1. CoTe2I4 in P2/c: r²SCAN+U+rVV10 largest local moment 2.56 Bohr magnetons, saturation magnetization 0.00 T, FM stabilisation energy against the most favourable competing order -4 meV per magnetic atom
2. LaCu3Ni4O12 in Im-3: DFT (r2SCAN) largest local moment 0.93 Bohr magnetons, saturation magnetization 0.25 T, magnitude of the spin polarization at the Fermi level 100 %
3. EuIr4B4 in P42/n: DFT (PBE) largest local moment 6.56 Bohr magnetons, saturation magnetization 0.65 T, magnitude of the spin polarization at the Fermi level 39 %, FM stabilisation energy against the most favourable competing order 1 meV per magnetic atom
4. elpasolite K₂NaNiF₆: DFT (r2SCAN) (remark: the magnetic order is undecided) largest local moment 0.83 Bohr magnetons, saturation magnetization 0.00 T, FM stabilisation energy against the most favourable competing order 0.0 meV per magnetic atom